Computed values

Task: estimate the DFT-r2SCAN result for the Va_Si–F_C pair in 4H-silicon carbide (P6₃mc) (4H polytype, charge -2, C1 but nearly Cs symmetry, atom: the defect's F, with 1 Si as neighbours).
Answer: on-site force constant (stiffest axis, with all other atoms held) 26.4 eV/Å², on-site force constant (middle axis, with all other atoms held) 5.40 eV/Å² and on-site force constant (softest axis, with all other atoms held) 4.20 eV/Å²

Q: What does DFT-r2SCAN give for the Beᵢ–In_Ga pair in wurtzite gallium nitride (charge +2, Cs symmetry, atom: the defect's Be, with 3 N and 5 Ga as neighbours)?
A: The on-site force constant (stiffest axis, with all other atoms held) is 20.5 eV/Å², the on-site force constant (middle axis, with all other atoms held) is 17.3 eV/Å² and the on-site force constant (softest axis, with all other atoms held) is 8.25 eV/Å².